Computed values

YNi4Cu8 [C2/m], neutral Ni_Cu (14-fold site), pure-element reservoirs, 26-atom supercell; PBEsol; ΔEf 0.0 eV